Calculated properties

We ran PBEsol on rhombohedral Ba3 O3 S2 Si1 [R3m, rhombohedral] and found that its median energy of optical excitations is 6.891 eV.
We ran HISS on gallium substituting for aluminum (5-fold site) in orthorhombic Al3 Ba2 Ge4 Mg1 [C222, orthorhombic] (1 in 9) and found that its N(E) within ~0.4 eV of EF is 0.221 states/eV per atom.